DFT-r2SCAN run on hexagonal aluminum nitride (P6_3mc, No. 186), cleavage along a (10-10) plane doped with Te at N sites, wurtzite, 1.62 Te atoms/nm² (1 per 4 primitive surface cells), charge-neutral supercell, cleaved across an interlayer spacing of 1.79 Å, both faces terminated by Al and N, Te at the relaxed surface after cleavage (remark: may depend on the slab's thickness; may be a surface state) finished: ionisation potential of the surface with Te (vacuum level minus highest occupied level) = 4.17 eV
DFT-r2SCAN run on cubic silicon (Fd-3m, No. 227), (310) slab, 18.1 Å slab, relaxed in the 1×1 cell, a cut that shares one atomic plane's atoms between the two sides (remark: may be a surface state) finished: ionization energy from the highest occupied level = 5.12 eV